Calculated properties

According to r2SCAN+rVV10, cubic CsCu₃Ge₄Si₃S₁₂ [P-43n, cubic] has a calculated density of 3.72 g/cc, a formation energy ΔEcp relative to the most competing phases of -21 meV/atom and an E_coh of 4.16 eV atom⁻¹.
According to r2SCAN+rVV10, trigonal Li₂SnF₆ (lithium hexafluorostannate) [P-31m, trigonal] has a DOS effective mass of electrons mde of 0.79 m_0, a hole density-of-states effective mass of 19.73 m_0, a smallest vertical gap to the next band up among states near the conduction band edge of 4.66 eV, a minimum directional electron effective mass of 0.79 m_0, a heaviest principal electron mass of 0.84 m_0 and an energy separation between the CBM and the opposite-spin conduction band edge of 0.00 eV.